First-principles data

formula, symmetry, functional, bulk modulus [GPa]
Ti2NiCuBa4O12, C2/m, r²SCAN, 113
PdSiSe3, C2/m, r²SCAN+rVV10, 26
AuRhMg2Sb2, I-42d, r²SCAN+rVV10, 94
SnRh2ZrSb2, P-4m2, r²SCAN+rVV10, 133
GaFe, Pmna, r²SCAN, 135
CrFeCa2O5, Pmc2_1, r²SCAN+U, 131
Hf6CsSi10Te2, P-4m2, r²SCAN+rVV10, 98
Na3PoF, Pm-3m, r²SCAN+rVV10, 32
GaNi4Si7, P-43m, r²SCAN, 160
AlGaTc, P3_212, r²SCAN+rVV10, 181
YCoNi3B, P6/mmm, r²SCAN, 158
Nb12Sc6C17, P-31m, r²SCAN, 238
SnZn3Ni4, C2/m, r²SCAN, 159
W4KN5, P4/mmm, r²SCAN+rVV10, 147
ZnNaSbSe4, I-4, r²SCAN+rVV10, 23
Sc4YCaO8, Pmn2_1, r²SCAN, 165